Computed values

compound  space group  case  functional  energy of formation [eV per atom]  experimental value
Br7I3Li2O8W4  P-1  -  r2SCAN meta-GGA  -1.50  -
Ba2Hg(BO3)2  Pbcn  -  r2SCAN0  -2.50  -
Ru5Te12Zn2  Pmn21  -  r2SCAN+rVV10  -0.39  -
GaS4Sc2  C2/m  -  r2SCAN meta-GGA  -1.76  -
mercury(II) metavanadate (HgV2O6)  Pbcn  -  r2SCAN+D4  -2.07  -
Au5CdSi  Cm  -  r2SCAN meta-GGA  -0.03  -
Cr4O18SiTi5  P-1  -  r2SCAN+U  -2.90  -
BiCuTeSe  R3m  -  GGA-PBEsol  -0.18  -
BiIrTe6  R-3  -  r2SCAN meta-GGA  -0.12  -
2H-NbS2  P63/mmc  -  optB86b-vdW  -1.14  NbS2 (phase not stated): formation enthalpy = -356 kJ/mol, or -1.23 eV/atom (298.15 K)
CrN5OP2Si  Cm  -  r2SCAN meta-GGA  -0.96  -
Ru2Si  Fm-3m  -  r2SCAN meta-GGA  -0.14  -
Fe8Co3Au  P4/mmm  -  r2SCAN meta-GGA  -0.06  -
C3NOScZr4  R3m  -  r2SCAN meta-GGA  -1.65  -
BaN8Si2Sr2Ta2  Pca21  -  r2SCAN meta-GGA  -1.35  -
Ge3Se2Te  P3m1  -  HSE06+D3  -0.17  -
GePaSn2  P4/mmm  -  r2SCAN meta-GGA  -0.30  -
AgIn3La6Te14  P3  -  r2SCAN meta-GGA  -1.31  -
Bi4O12Ra3  P4/mmm  -  GGA-PBEsol  -1.59  -
AsCu3O3  R3c  without spin polarization  r2SCAN+U  -0.79  -
Cu6AgAu6  I4/mmm  -  r2SCAN meta-GGA  -0.05  -
Bi2O2Po  I4/mmm  -  r2SCAN meta-GGA  -0.88  -
K3LiMgP14  P1  -  LAK  -0.42  -
CsRhTe2  R-3m  -  r2SCAN+rVV10  -0.72  -
NiCu3Ga4Al4  R-3m  -  r2SCAN meta-GGA  -0.23  -
Al2S4Te  I4/m  -  HSE06+D3  -0.84  -
Bi2MnO4  P4/ncc  -  r2SCAN+U  -1.49  -
CdI6Sn2  C2/m  -  r2SCAN+rVV10  -0.58  -
ReSi4V11  P-4m2  -  r2SCAN meta-GGA  -0.55  -
rubidium lead fluoride (RbPbF3)  Amm2  -  r2SCAN+rVV10  -2.68  -
γ-magnesium orthogermanate  -  -  HSE06 hybrid DFT  -2.42  -
InTaNF3  Cmc21  -  HSE06 hybrid DFT  -2.11  -